formula & system & theory & remark & result \\
\hline
pristine amorphous InGaZnO4 surface & one impact of a neutral 25 eV Ar atom, impacting along the normal, with in-plane distances of 0.86 Å from O (2.0 Å below the surface top) and 1.02 Å from Zn (2.0 Å below the surface top), at 0 K & r2SCAN molecular dynamics & not checked against measurements; one trajectory, not a mean; a learned potential made the glass & KE of reflected Ar 2.38 eV; scattered Ar energy normalized to its incident energy 9.5 %; angle between the outgoing direction of the reflected Ar and the surface normal 22 degrees; angle between the incoming and outgoing velocity vectors of the reflected argon 158 degrees \\
pristine (100) facet of TiN & one impact of a neutral 35 eV Ar atom, incident along the surface normal, impact point 0.1 Å from the centre of the widest gap among the topmost atoms, path 1.40 Å from one top N and 1.58 Å from another top N, substrate at 0 K & RPBE molecular dynamics & not checked against measurements; one trajectory, not a mean & KE of reflected Ar 6.92 eV; scattered Ar energy normalized to its incident energy 19.8 % \\
rearranged configuration of F- and NH-bearing amorphous Si3N4 & one impact of a neutral 50 eV Ar atom, 30° off-normal incidence, trajectory 1.59 Å from H 1.0 Å beneath the top and 1.66 Å from N 1.8 Å beneath the top, 0 K substrate & PBEsol molecular dynamics & not checked against measurements; one trajectory, not a mean; a learned potential made the glass & KE of reflected Ar 2.13 eV; scattered Ar energy normalized to its incident energy 4.3 % \\